DFT results

compound	case	functional	remark	result
H<sub>3</sub>PO<sub>4</sub>-induced splitting of Si(OH)F<sub>2</sub>-OSiH<sub>3</sub> (SiO<sub>2</sub> model cluster) at its Si–O bond under aqueous conditions	3 additional explicit water molecules, 1 M etchant, associative mechanism	ωB97M-V/C-PCM//B3LYP-D4	this method missed its lab check	relative Gibbs energy of intermediate 1 (adduct, 25 °C, separated reactants = 0) 20.6 kJ mol⁻¹; product-complex free energy at 25 °C, referenced to the free reactants 25.5 kJ mol⁻¹
Si-N cleavage reaction in silicon nitride wet etching by aqueous HF<sub>2</sub>⁻ (model cluster Si(NHSiH<sub>3</sub>)(OH)<sub>2</sub>-NHSiH<sub>3</sub>)	3 additional explicit water molecules, 1 M etchant, associative mechanism	ωB97M-V/SMD//B3LYP-D4	this method missed its lab check	relative Gibbs energy of intermediate 1 (adduct, 25 °C, separated reactants = 0) 24.2 kJ mol⁻¹; Gibbs free energy of TS2 (2 H transfers) relative to the separated reactants at 25 °C 54.0 kJ mol⁻¹; relative Gibbs energy of the adduct INT2 (25 °C, separated reactants as zero) 1.7 kJ mol⁻¹; free energy of adduct intermediate IM3 with respect to the isolated reactants at 25 °C 1.9 kJ mol⁻¹
Si-O bond breaking by HF<sub>2</sub>⁻(aq) in SiO<sub>2</sub> modeled as a SiF<sub>3</sub>-OSi(OH)F<sub>2</sub> cluster	3 additional explicit water molecules, 1 M etchant, associative mechanism	LC-ωPBE-D3(BJ)/SMD//B3LYP-D4	this method missed its lab check	relative Gibbs energy of intermediate 1 (adduct, 25 °C, separated reactants = 0) -42.7 kJ mol⁻¹
aqueous cleavage of the Hf-N bond of Hf(NH2)3-NHHf(NH2)3 (a cluster model of a nitrogen-rich nitride of Hf) by F⁻	microsolvated by 3 extra waters, 1 mol/L etchant, metal binds the entering ligand first	LC-ωPBE-D3(BJ)/SMD//B3LYP-D4	this method missed its lab check; includes the metal's uptake of water; the metal may hold too few waters; forms with a further bridge, which can be much lower, were left out	Gibbs free energy of the first intermediate (bond intact, new non-water ligand on the metal) relative to the separated reactants at 25 °C -337.1 kJ mol⁻¹; ΔG‡(TS2, H transfer) measured from the separated reactants at 25 °C -311.8 kJ mol⁻¹; G<sub>rel</sub> of intermediate 2 after coordination of a new non-water ligand to the metal and before bond cleavage (25 °C, reference: separated reactants) -319.2 kJ mol⁻¹; ΔG‡ for Hf-N bond cleavage via TS3 measured from the separated reactants at 25 °C -279.8 kJ mol⁻¹
Si-C bond rupture in the SiF<sub>3</sub>-CH<sub>2</sub>F model cluster by HF<sub>2</sub>⁻(aq), representing a pristine or plasma-processed low-k film	3 additional explicit water molecules, 1 M etchant, associative mechanism	ωB97M-V/SMD//B3LYP-D4	this method missed its lab check	relative Gibbs energy of intermediate 1 (adduct, 25 °C, separated reactants = 0) -29.0 kJ mol⁻¹; G(TS2) − G(separated reactants) for the Si–F bond-forming and H-transfer step at 25 °C -4.7 kJ mol⁻¹; relative Gibbs energy of the adduct INT2 (25 °C, separated reactants as zero) -17.2 kJ mol⁻¹; Gibbs energy of the third transition state relative to the separated reactants (Si-C breaks and 2 H transfers, 25 °C) 66.4 kJ/mol; product-complex free energy at 25 °C, referenced to the free reactants -162.2 kJ mol⁻¹
Si–O bond-breaking step in the wet etching of SiO<sub>2</sub> (modeled by the Si(OSiH<sub>3</sub>)<sub>2</sub>(OH)-OSiH<sub>3</sub> cluster) by aqueous HF with H<sub>3</sub>PO<sub>4</sub>	3 additional explicit water molecules, 1 M preassociated etchant, associative pathway	LC-ωPBE-D3(BJ)/SMD//B3LYP-D4	this method missed its lab check	relative Gibbs energy of intermediate 1 (adduct, 25 °C, separated reactants = 0) 36.9 kJ mol⁻¹
bond-cleaving attack of HF, accompanied by H<sub>3</sub>PO<sub>4</sub>, on the Si–N bond of the Si3N4 cluster model Si(NHSiH<sub>3</sub>)<sub>2</sub>F-NHSiH<sub>3</sub> in water	3 additional explicit water molecules, 1 M preassociated etchant, associative pathway	PBE0-D3(BJ)/SMD//B3LYP-D4	this method missed its lab check	relative Gibbs energy of intermediate 1 (adduct, 25 °C, separated reactants = 0) -7.9 kJ mol⁻¹; ΔG‡(TS2, H transfer) measured from the separated reactants at 25 °C -1.2 kJ mol⁻¹
HF-induced splitting of Ga(OH)<sub>2</sub>(H<sub>2</sub>O)-PH<sub>2</sub> (GaP model cluster) at its Ga–P bond under aqueous conditions	microsolvated by 4 extra waters, 1 mol/L etchant, metal binds the entering ligand first	PBE0-D3(BJ)/SMD//B3LYP-D4	this method missed its lab check; includes the metal's uptake of water; the metal may hold too few waters	first-intermediate Gibbs energy relative to separated reactants, bond unbroken and no new group apart from water on the metal at 25 °C 5.1 kJ mol⁻¹